Within PET-OMat, harmonic, on a structure that the potential relaxed and DFT didn't, La2TiAu4O2 [I4/mmm, no. 139] is found to have a lowest optical phonon at Γ (negative if imaginary) by a learned potential of 46 cm⁻¹, a highest phonon at Γ without the LO shift by a learned potential of 407 cm⁻¹, a lowest phonon among the waves that double the cell (negative if imaginary) by a learned potential of 26 cm⁻¹, a most imaginary phonon (negative, or 0 if there is none) by a learned potential of 0 cm⁻¹, a top of the phonon spectrum by a learned potential of 442 cm⁻¹ and a mean phonon frequency by a learned potential of 150 cm⁻¹.
TiCF7 [P2, no. 3] was studied in PET-MAD, harmonic, on a structure that the potential relaxed and DFT didn't, where its lowest optical phonon at Γ (negative if imaginary) by a learned potential equals -28 cm⁻¹, its highest phonon at Γ without the LO shift by a learned potential equals 1286 cm⁻¹, its lowest phonon among the waves that double the cell (negative if imaginary) by a learned potential equals -28 cm⁻¹, its most imaginary phonon (negative, or 0 if there is none) by a learned potential equals -28 cm⁻¹ and its top of the phonon spectrum by a learned potential equals 1293 cm⁻¹.
Ga2HfO5 [P2/m, no. 10] was studied in PET-MAD, harmonic, on a structure that the potential relaxed and DFT didn't, where its lowest optical phonon at Γ (negative if imaginary) by a learned potential equals 40 cm⁻¹, its highest phonon at Γ without the LO shift by a learned potential equals 801 cm⁻¹, its lowest phonon among the waves that double the cell (negative if imaginary) by a learned potential equals 21 cm⁻¹, its most imaginary phonon (negative, or 0 if there is none) by a learned potential equals 0 cm⁻¹, its top of the phonon spectrum by a learned potential equals 803 cm⁻¹ and its mean phonon frequency by a learned potential equals 371 cm⁻¹.
NdNi2SbO6 [Pnma, no. 62] was studied in PET-OMat, harmonic, on a structure that the potential relaxed and DFT didn't, where its lowest optical phonon at Γ (negative if imaginary) by a learned potential equals 81 cm⁻¹, its highest phonon at Γ without the LO shift by a learned potential equals 711 cm⁻¹, its lowest phonon among the waves that double the cell (negative if imaginary) by a learned potential equals 48 cm⁻¹, its most imaginary phonon (negative, or 0 if there is none) by a learned potential equals 0 cm⁻¹, its top of the phonon spectrum by a learned potential equals 723 cm⁻¹ and its mean phonon frequency by a learned potential equals 336 cm⁻¹.
Sr2Mo2O5 [I4/mmm, no. 139] was studied in PET-MAD, harmonic, on a structure that the potential relaxed and DFT didn't, where its lowest optical phonon at Γ (negative if imaginary) by a learned potential equals 40 cm⁻¹, its highest phonon at Γ without the LO shift by a learned potential equals 582 cm⁻¹, its lowest phonon among the waves that double the cell (negative if imaginary) by a learned potential equals -83 cm⁻¹, its most imaginary phonon (negative, or 0 if there is none) by a learned potential equals -83 cm⁻¹ and its top of the phonon spectrum by a learned potential equals 632 cm⁻¹.
ScTa6Ge [Cmcm, no. 63] was studied in PET-MAD, harmonic, on a structure that the potential relaxed and DFT didn't, where its lowest optical phonon at Γ (negative if imaginary) by a learned potential equals 26 cm⁻¹, its highest phonon at Γ without the LO shift by a learned potential equals 216 cm⁻¹, its lowest phonon among the waves that double the cell (negative if imaginary) by a learned potential equals 13 cm⁻¹, its most imaginary phonon (negative, or 0 if there is none) by a learned potential equals 0 cm⁻¹, its top of the phonon spectrum by a learned potential equals 221 cm⁻¹ and its mean phonon frequency by a learned potential equals 127 cm⁻¹.
Within PET-OMat, harmonic, on a structure that the potential relaxed and DFT didn't, MgVBe2 [Pmm2, no. 25] is found to have a lowest optical phonon at Γ (negative if imaginary) by a learned potential of 22 cm⁻¹, a highest phonon at Γ without the LO shift by a learned potential of 781 cm⁻¹, a lowest phonon among the waves that double the cell (negative if imaginary) by a learned potential of -61 cm⁻¹, a most imaginary phonon (negative, or 0 if there is none) by a learned potential of -61 cm⁻¹ and a top of the phonon spectrum by a learned potential of 781 cm⁻¹.
Ni4AlPSe4 [P-3m1, no. 164] was studied in PET-OMat, harmonic, on a structure that the potential relaxed and DFT didn't, where its lowest optical phonon at Γ (negative if imaginary) by a learned potential equals 16 cm⁻¹, its highest phonon at Γ without the LO shift by a learned potential equals 427 cm⁻¹, its lowest phonon among the waves that double the cell (negative if imaginary) by a learned potential equals -13 cm⁻¹, its most imaginary phonon (negative, or 0 if there is none) by a learned potential equals -13 cm⁻¹ and its top of the phonon spectrum by a learned potential equals 427 cm⁻¹.
Within PET-MAD, harmonic, on a structure that the potential relaxed and DFT didn't, NiAlAsSe [P-3m1, no. 164] is found to have a lowest optical phonon at Γ (negative if imaginary) by a learned potential of 25 cm⁻¹, a highest phonon at Γ without the LO shift by a learned potential of 428 cm⁻¹, a lowest phonon among the waves that double the cell (negative if imaginary) by a learned potential of 8 cm⁻¹, a most imaginary phonon (negative, or 0 if there is none) by a learned potential of 0 cm⁻¹, a top of the phonon spectrum by a learned potential of 430 cm⁻¹ and a mean phonon frequency by a learned potential of 197 cm⁻¹.
Within PET-MAD, harmonic, on a structure that the potential relaxed and DFT didn't, Sr2YSnN3 [C2/m] is found to have a lowest optical phonon at Γ (negative if imaginary) by a learned potential of 82 cm⁻¹, a highest phonon at Γ without the LO shift by a learned potential of 518 cm⁻¹, a lowest phonon among the waves that double the cell (negative if imaginary) by a learned potential of 42 cm⁻¹, a most imaginary phonon (negative, or 0 if there is none) by a learned potential of 0 cm⁻¹, a top of the phonon spectrum by a learned potential of 533 cm⁻¹ and a mean phonon frequency by a learned potential of 250 cm⁻¹.
Sr4ScO5 [I4/m] was studied in PET-OMat, harmonic, on a structure that the potential relaxed and DFT didn't, where its lowest optical phonon at Γ (negative if imaginary) by a learned potential equals 93 cm⁻¹, its highest phonon at Γ without the LO shift by a learned potential equals 607 cm⁻¹, its lowest phonon among the waves that double the cell (negative if imaginary) by a learned potential equals 52 cm⁻¹, its most imaginary phonon (negative, or 0 if there is none) by a learned potential equals 0 cm⁻¹, its top of the phonon spectrum by a learned potential equals 739 cm⁻¹ and its mean phonon frequency by a learned potential equals 233 cm⁻¹.
Within PET-MAD, harmonic, on a structure that the potential relaxed and DFT didn't, Ag2HfGeO5 [Pnma] is found to have a lowest optical phonon at Γ (negative if imaginary) by a learned potential of 28 cm⁻¹, a highest phonon at Γ without the LO shift by a learned potential of 761 cm⁻¹, a lowest phonon among the waves that double the cell (negative if imaginary) by a learned potential of 17 cm⁻¹, a most imaginary phonon (negative, or 0 if there is none) by a learned potential of 0 cm⁻¹, a top of the phonon spectrum by a learned potential of 761 cm⁻¹ and a mean phonon frequency by a learned potential of 341 cm⁻¹.
Within PET-MAD, harmonic, on a structure that the potential relaxed and DFT didn't, Pt2ScInTe5 [C2/m] is found to have a lowest optical phonon at Γ (negative if imaginary) by a learned potential of 21 cm⁻¹, a highest phonon at Γ without the LO shift by a learned potential of 233 cm⁻¹, a lowest phonon among the waves that double the cell (negative if imaginary) by a learned potential of 12 cm⁻¹, a most imaginary phonon (negative, or 0 if there is none) by a learned potential of 0 cm⁻¹, a top of the phonon spectrum by a learned potential of 233 cm⁻¹ and a mean phonon frequency by a learned potential of 113 cm⁻¹.
Within PET-MAD, harmonic, on a structure that the potential relaxed and DFT didn't, MoNi2Si2 [P21/c] is found to have a lowest optical phonon at Γ (negative if imaginary) by a learned potential of 103 cm⁻¹, a highest phonon at Γ without the LO shift by a learned potential of 458 cm⁻¹, a lowest phonon among the waves that double the cell (negative if imaginary) by a learned potential of 63 cm⁻¹, a most imaginary phonon (negative, or 0 if there is none) by a learned potential of 0 cm⁻¹, a top of the phonon spectrum by a learned potential of 459 cm⁻¹ and a mean phonon frequency by a learned potential of 250 cm⁻¹.
Within PET-OMat, harmonic, on a structure that the potential relaxed and DFT didn't, ZnCr2ZrSe6 [Pmc21, no. 26] is found to have a lowest optical phonon at Γ (negative if imaginary) by a learned potential of 23 cm⁻¹, a highest phonon at Γ without the LO shift by a learned potential of 283 cm⁻¹, a lowest phonon among the waves that double the cell (negative if imaginary) by a learned potential of 11 cm⁻¹, a most imaginary phonon (negative, or 0 if there is none) by a learned potential of 0 cm⁻¹, a top of the phonon spectrum by a learned potential of 283 cm⁻¹ and a mean phonon frequency by a learned potential of 158 cm⁻¹.
Within PET-OMat, harmonic, on a structure that the potential relaxed and DFT didn't, Ti4Te5 [P-1, no. 2] is found to have a lowest optical phonon at Γ (negative if imaginary) by a learned potential of 45 cm⁻¹, a highest phonon at Γ without the LO shift by a learned potential of 250 cm⁻¹, a lowest phonon among the waves that double the cell (negative if imaginary) by a learned potential of -15 cm⁻¹, a most imaginary phonon (negative, or 0 if there is none) by a learned potential of -15 cm⁻¹ and a top of the phonon spectrum by a learned potential of 253 cm⁻¹.
Within a learned potential, harmonic, on a structure that the potential relaxed and DFT didn't, LiZr2S3 [P31, no. 144] is found to have a lowest optical phonon at Γ (negative if imaginary) by a learned potential of 69 cm⁻¹, a highest phonon at Γ without the LO shift by a learned potential of 408 cm⁻¹, a lowest phonon among the waves that double the cell (negative if imaginary) by a learned potential of 36 cm⁻¹, a most imaginary phonon (negative, or 0 if there is none) by a learned potential of 0 cm⁻¹, a top of the phonon spectrum by a learned potential of 411 cm⁻¹ and a mean phonon frequency by a learned potential of 255 cm⁻¹.
CoZnPF [Cmc21, no. 36] was studied in PET-OMat, harmonic, on a structure that the potential relaxed and DFT didn't, where its lowest optical phonon at Γ (negative if imaginary) by a learned potential equals -43 cm⁻¹, its highest phonon at Γ without the LO shift by a learned potential equals 473 cm⁻¹, its lowest phonon among the waves that double the cell (negative if imaginary) by a learned potential equals -51 cm⁻¹, its most imaginary phonon (negative, or 0 if there is none) by a learned potential equals -51 cm⁻¹ and its top of the phonon spectrum by a learned potential equals 486 cm⁻¹.
SrTiInSi2 [P21/m] was studied in PET-MAD, harmonic, on a structure that the potential relaxed and DFT didn't, where its lowest optical phonon at Γ (negative if imaginary) by a learned potential equals 10 cm⁻¹, its highest phonon at Γ without the LO shift by a learned potential equals 448 cm⁻¹, its lowest phonon among the waves that double the cell (negative if imaginary) by a learned potential equals -80 cm⁻¹, its most imaginary phonon (negative, or 0 if there is none) by a learned potential equals -80 cm⁻¹ and its top of the phonon spectrum by a learned potential equals 449 cm⁻¹.
Within PET-MAD, harmonic, on a structure that the potential relaxed and DFT didn't, SnOS [P2/m, no. 10] is found to have a lowest optical phonon at Γ (negative if imaginary) by a learned potential of -16 cm⁻¹, a highest phonon at Γ without the LO shift by a learned potential of 761 cm⁻¹, a lowest phonon among the waves that double the cell (negative if imaginary) by a learned potential of -16 cm⁻¹, a most imaginary phonon (negative, or 0 if there is none) by a learned potential of -16 cm⁻¹ and a top of the phonon spectrum by a learned potential of 764 cm⁻¹.
Mg2Ti3 [C2/m] was studied in PET-OMat, harmonic, on a structure that the potential relaxed and DFT didn't, where its lowest optical phonon at Γ (negative if imaginary) by a learned potential equals 13 cm⁻¹, its highest phonon at Γ without the LO shift by a learned potential equals 301 cm⁻¹, its lowest phonon among the waves that double the cell (negative if imaginary) by a learned potential equals 4 cm⁻¹, its most imaginary phonon (negative, or 0 if there is none) by a learned potential equals 0 cm⁻¹, its top of the phonon spectrum by a learned potential equals 306 cm⁻¹ and its mean phonon frequency by a learned potential equals 174 cm⁻¹.
Within PET-MAD, harmonic, on a structure that the potential relaxed and DFT didn't, MgAu2S2 [P41212, no. 92] is found to have a lowest optical phonon at Γ (negative if imaginary) by a learned potential of 19 cm⁻¹, a highest phonon at Γ without the LO shift by a learned potential of 380 cm⁻¹, a lowest phonon among the waves that double the cell (negative if imaginary) by a learned potential of 21 cm⁻¹, a most imaginary phonon (negative, or 0 if there is none) by a learned potential of 0 cm⁻¹, a top of the phonon spectrum by a learned potential of 381 cm⁻¹ and a mean phonon frequency by a learned potential of 190 cm⁻¹.
Within a learned potential, harmonic, on a structure that the potential relaxed and DFT didn't, W5Mn2B6 [Amm2, no. 38] is found to have a lowest optical phonon at Γ (negative if imaginary) by a learned potential of 79 cm⁻¹, a highest phonon at Γ without the LO shift by a learned potential of 726 cm⁻¹, a lowest phonon among the waves that double the cell (negative if imaginary) by a learned potential of 39 cm⁻¹, a most imaginary phonon (negative, or 0 if there is none) by a learned potential of 0 cm⁻¹, a top of the phonon spectrum by a learned potential of 751 cm⁻¹ and a mean phonon frequency by a learned potential of 364 cm⁻¹.
Li6TiSi [P4/nmm, no. 129] was studied in PET-MAD, harmonic, on a structure that the potential relaxed and DFT didn't, where its lowest optical phonon at Γ (negative if imaginary) by a learned potential equals 43 cm⁻¹, its highest phonon at Γ without the LO shift by a learned potential equals 458 cm⁻¹, its lowest phonon among the waves that double the cell (negative if imaginary) by a learned potential equals 15 cm⁻¹, its most imaginary phonon (negative, or 0 if there is none) by a learned potential equals 0 cm⁻¹, its top of the phonon spectrum by a learned potential equals 490 cm⁻¹ and its mean phonon frequency by a learned potential equals 248 cm⁻¹.
Y2IrO5 [C2/m, no. 12] was studied in PET-OMat, harmonic, on a structure that the potential relaxed and DFT didn't, where its lowest optical phonon at Γ (negative if imaginary) by a learned potential equals 104 cm⁻¹, its highest phonon at Γ without the LO shift by a learned potential equals 683 cm⁻¹, its lowest phonon among the waves that double the cell (negative if imaginary) by a learned potential equals 45 cm⁻¹, its most imaginary phonon (negative, or 0 if there is none) by a learned potential equals 0 cm⁻¹, its top of the phonon spectrum by a learned potential equals 683 cm⁻¹ and its mean phonon frequency by a learned potential equals 331 cm⁻¹.
La3Nb2Ge2 [P4/nmm, no. 129] was studied in PET-OMat, harmonic, on a structure that the potential relaxed and DFT didn't, where its lowest optical phonon at Γ (negative if imaginary) by a learned potential equals 20 cm⁻¹, its highest phonon at Γ without the LO shift by a learned potential equals 232 cm⁻¹, its lowest phonon among the waves that double the cell (negative if imaginary) by a learned potential equals -32 cm⁻¹, its most imaginary phonon (negative, or 0 if there is none) by a learned potential equals -32 cm⁻¹ and its top of the phonon spectrum by a learned potential equals 232 cm⁻¹.
Lu2RuO5 [C2/m, no. 12] was studied in PET-OMat, harmonic, on a structure that the potential relaxed and DFT didn't, where its lowest optical phonon at Γ (negative if imaginary) by a learned potential equals 100 cm⁻¹, its highest phonon at Γ without the LO shift by a learned potential equals 697 cm⁻¹, its lowest phonon among the waves that double the cell (negative if imaginary) by a learned potential equals 50 cm⁻¹, its most imaginary phonon (negative, or 0 if there is none) by a learned potential equals 0 cm⁻¹, its top of the phonon spectrum by a learned potential equals 705 cm⁻¹ and its mean phonon frequency by a learned potential equals 332 cm⁻¹.
Zr2SiN4 [Pmma, no. 51] was studied in PET-MAD, harmonic, on a structure that the potential relaxed and DFT didn't, where its lowest optical phonon at Γ (negative if imaginary) by a learned potential equals 76 cm⁻¹, its highest phonon at Γ without the LO shift by a learned potential equals 824 cm⁻¹, its lowest phonon among the waves that double the cell (negative if imaginary) by a learned potential equals 38 cm⁻¹, its most imaginary phonon (negative, or 0 if there is none) by a learned potential equals 0 cm⁻¹, its top of the phonon spectrum by a learned potential equals 859 cm⁻¹ and its mean phonon frequency by a learned potential equals 433 cm⁻¹.
Pt2O3 [Cmc21, no. 36] was studied in PET-MAD, harmonic, on a structure that the potential relaxed and DFT didn't, where its lowest optical phonon at Γ (negative if imaginary) by a learned potential equals -25 cm⁻¹, its highest phonon at Γ without the LO shift by a learned potential equals 731 cm⁻¹, its lowest phonon among the waves that double the cell (negative if imaginary) by a learned potential equals -25 cm⁻¹, its most imaginary phonon (negative, or 0 if there is none) by a learned potential equals -25 cm⁻¹ and its top of the phonon spectrum by a learned potential equals 744 cm⁻¹.
Within PET-MAD, harmonic, on a structure that the potential relaxed and DFT didn't, YNi2Au3 [C2221, no. 20] is found to have a lowest optical phonon at Γ (negative if imaginary) by a learned potential of 55 cm⁻¹, a highest phonon at Γ without the LO shift by a learned potential of 277 cm⁻¹, a lowest phonon among the waves that double the cell (negative if imaginary) by a learned potential of 40 cm⁻¹, a most imaginary phonon (negative, or 0 if there is none) by a learned potential of 0 cm⁻¹, a top of the phonon spectrum by a learned potential of 277 cm⁻¹ and a mean phonon frequency by a learned potential of 125 cm⁻¹.
Within PET-MAD, harmonic, on a structure that the potential relaxed and DFT didn't, La2YRhO6 [C2/c] is found to have a lowest optical phonon at Γ (negative if imaginary) by a learned potential of 75 cm⁻¹, a highest phonon at Γ without the LO shift by a learned potential of 586 cm⁻¹, a lowest phonon among the waves that double the cell (negative if imaginary) by a learned potential of 50 cm⁻¹, a most imaginary phonon (negative, or 0 if there is none) by a learned potential of 0 cm⁻¹, a top of the phonon spectrum by a learned potential of 609 cm⁻¹ and a mean phonon frequency by a learned potential of 293 cm⁻¹.
Within PET-MAD, harmonic, on a structure that the potential relaxed and DFT didn't, NbNi2As3 [P-6m2, no. 187] is found to have a lowest optical phonon at Γ (negative if imaginary) by a learned potential of 109 cm⁻¹, a highest phonon at Γ without the LO shift by a learned potential of 253 cm⁻¹, a lowest phonon among the waves that double the cell (negative if imaginary) by a learned potential of 54 cm⁻¹, a most imaginary phonon (negative, or 0 if there is none) by a learned potential of 0 cm⁻¹, a top of the phonon spectrum by a learned potential of 271 cm⁻¹ and a mean phonon frequency by a learned potential of 176 cm⁻¹.